Crystal  System  Theory  Remark  net Ru atom uptake per ALD cycle at 300 °C [atoms/nm²]
thermal ALD cycle Ru(dmbd)(CO)3 / purge / HCOOH / purge for Ru on Ru(0001)  doses: 10 Pa for 2 s then 100 Pa for 10 s, with 5 s purges, dmbd: 2,3-dimethylbutadiene  a mean-field microkinetic model on optB88-vdW//rev-vdW-DF2 (worse than guessing on published processes)  this model missed its lab check; the model has no sink for the precursor's carbon, so any that stays limits growth; self-limited growth, with solid C favoured  0.85